the dissociation of AlH(CH3)2* into AlH(CH3)* and CH3* on the Al-terminated RuAl(100) slab precovered by PF3 at 1.9 per nm² (surface cell area 1.07 nm²) was studied in harmonic transition-state theory on r2SCAN+rVV10//rev-vdW-DF2 (remark: the same calculation in rev-vdW-DF2 missed its lab check on clean surfaces' barriers; it may split as it lands), where its lg(k_fwd/s⁻¹) at 200 °C equals 3.9, its lg(k_fwd/s⁻¹) at 300 °C equals 5.6 and its lg(k_fwd/s⁻¹) at 400 °C equals 6.8.

the reaction Hf(NH2)F4* → HfF4* + NH2* on Hf/N-terminated HfN(100) was studied in harmonic transition-state theory on RPBE//rev-vdW-DF2, where its lg(k_fwd/s⁻¹) at 200 °C equals -1.8, its lg(k_fwd/s⁻¹) at 300 °C equals 0.8, its lg(k_fwd/s⁻¹) at 400 °C equals 2.6 and its log10 of the reverse rate coefficient in s⁻¹ per surface site at 300 °C, for unit coverages of the reacting species equals 9.9.

the conversion of adsorbed N2H4 to 2 NH2 adsorbates on acac/Mo(321) at a surface ligand density of 1.8 nm⁻² (1.67 nm² cell, acac: acetylacetonate) was studied in harmonic transition-state theory on r2SCAN+rVV10//rev-vdW-DF2 (remark: the same calculation in rev-vdW-DF2 missed its lab check on clean surfaces' barriers; the layer has a lower arrangement that the search missed), where its lg(k_fwd/s⁻¹) at 200 °C equals 12.3, its lg(k_fwd/s⁻¹) at 300 °C equals 12.5, its lg(k_fwd/s⁻¹) at 400 °C equals 12.7 and its log10 of the reverse rate coefficient in s⁻¹ per surface site at 300 °C, for unit coverages of the reacting species equals -21.5.

Within harmonic transition-state theory on RPBE//rev-vdW-DF2, cyclo[CH(CH3)CH2CH2CH2CH2]* → cyclo[C(CH3)CH2CH2CH2CH2]* + H* on the Si-terminated ZrSi2(021) surface (axes c < a < b) (remark: the reactant is unbound in this method, so this means little) is found to have a lg(k_fwd/s⁻¹) at 200 °C of 0.8, a lg(k_fwd/s⁻¹) at 300 °C of 3.0 and a lg(k_fwd/s⁻¹) at 400 °C of 4.5.

AlHCl* dissociating to AlH* + Cl* on Al/Cu-terminated η2-CuAl(001) (b < c < a) was studied in harmonic transition-state theory on RPBE//rev-vdW-DF2 (remark: the saddle has no imaginary mode on a rigid slab), where its lg(k_fwd/s⁻¹) at 200 °C equals 6.7, its lg(k_fwd/s⁻¹) at 300 °C equals 7.6, its lg(k_fwd/s⁻¹) at 400 °C equals 8.2 and its log10 of the reverse rate coefficient in s⁻¹ per surface site at 300 °C, for unit coverages of the reacting species equals 7.8.

Within harmonic transition-state theory on optB88-vdW//rev-vdW-DF2, the dissociation of adsorbed CH2N into adsorbed HCN and H on the Si/Ti-terminated Ti5Si3(0001) surface (remark: the same calculation in rev-vdW-DF2 missed its lab check on barriers; the program warned about an electronic state) is found to have a lg(k_fwd/s⁻¹) at 200 °C of 8.7, a lg(k_fwd/s⁻¹) at 300 °C of 9.4, a lg(k_fwd/s⁻¹) at 400 °C of 9.9 and a log10 of the reverse rate coefficient in s⁻¹ per surface site at 300 °C, for unit coverages of the reacting species of -4.8.

the reaction Al(hfac)* → Al* + hfac* on Cu(111) (hfac: hexafluoroacetylacetonate) was studied in harmonic transition-state theory on r2SCAN+rVV10//rev-vdW-DF2 (remark: the same calculation in rev-vdW-DF2 missed its lab check on barriers), where its lg(k_fwd/s⁻¹) at 200 °C equals -8.7, its lg(k_fwd/s⁻¹) at 300 °C equals -4.8, its lg(k_fwd/s⁻¹) at 400 °C equals -2.1 and its log10 of the reverse rate coefficient in s⁻¹ per surface site at 300 °C, for unit coverages of the reacting species equals 11.7.

Within harmonic transition-state theory on RPBE//rev-vdW-DF2, the reaction SiH2I2* → SiH2I* + I* on Si-terminated TaSi2(10-12) precovered with 7.9 CH3 per nm² (1.53 nm² cell) (remark: the surface itself rearranges; an adsorbed state may be short-lived; it may split as it lands; the layer has a lower arrangement that the search missed; a lower path, on which other bonds change too, may exist; the barrier may be too low, as DFT didn't follow the whole path; the reactant is unbound in this method, so this means little) is found to have a lg(k_fwd/s⁻¹) at 200 °C of -15.8, a lg(k_fwd/s⁻¹) at 300 °C of -10.9 and a lg(k_fwd/s⁻¹) at 400 °C of -7.4.